First-principles data

LaAlF6 (R-3) | r2SCAN | volume: 11 Å³ per atom